First-principles data

When Y5Ni2Bi (space group I4/mcm, No. 140) (at the r2SCAN equilibrium geometry) is calculated with HSE06, the Sharvin conductance per unit area through the (001) plane is 0.217 ×10¹⁵ S/m², the Sharvin conductance per unit area through the (100) plane is 0.235 ×10¹⁵ S/m², the Sharvin conductance per unit area through the (110) plane is 0.222 ×10¹⁵ S/m², the Sharvin conductance per unit area through the (101) plane is 0.238 ×10¹⁵ S/m² and the Sharvin conductance per unit area through the (111) plane is 0.229 ×10¹⁵ S/m².
When F_N-Al_Ga in hexagonal GaN (charge +2, atom: Al with 3 N at 1.85 to 1.86 Å and 1 F at 1.88 Å, part of the defect) is calculated with r2SCAN, the ground-state q_Bader(Al) is 2.43 e.
When gaseous MoH2(EtCp)2 (10 Pa in 100 Pa of N2) is calculated with unimolecular rate theory on ωB97M-V//PBE0-D3(BJ) (remark: this method missed its lab check on main-group rates; the fastest channel needs a change of spin, so may be far slower), the log10 of an upper bound on the summed rates of all one-step unimolecular decomposition channels in s⁻¹ at 100 °C is 2.9, the log10 of an upper bound on the summed rates of all one-step unimolecular decomposition channels in s⁻¹ at 200 °C is 5.8, the log10 of an upper bound on the summed rates of all one-step unimolecular decomposition channels in s⁻¹ at 300 °C is 6.7 and the log10 of an upper bound on the summed rates of all one-step unimolecular decomposition channels in s⁻¹ at 400 °C is 6.8.
When the surface reaction IrH(PF3)_ads → Ir(PF3)_ads + H_ads on single-crystal Ir(111) is calculated with RPBE//rev-vdW-DF2 (remark: this method puts whole depositions too far uphill), the ΔE of reaction with adsorbates at infinite separation is 0.18 eV.